DFT results

## low-density a-InGaZnO4 (ρ = 5.53 g/cm³), Zn atom (bonded to 5 O and 1 H; to 5 O without the defect; 2.04 Å from the defect) at interstitial H (charge -1; as H on metal; nearest metals Zn at 1.6 Å, Zn at 2.0 Å, Zn at 2.6 Å, Ga at 3.1 Å and Ga at 3.2 Å)
HSE06 on r²SCAN geometries results
remark: such values missed their lab check; a learned potential made the glass; usually not the lowest form at this charge
⁶⁷Zn quadrupolar coupling constant C_Q: 16.5 MHz